First-principles data

Within DFT (PBEsol), tetragonal TiMo₃Co₈ (P-4m2, #115) (remark: doubtful) is found to have a magnetic moment of 0.3 μB per atom.

Within DFT (PBEsol), monoclinic Ga₆P₄SbAs (Pm, #6) is found to have a hole conductivity effective mass (directional harmonic mean) of 0.156 m_0.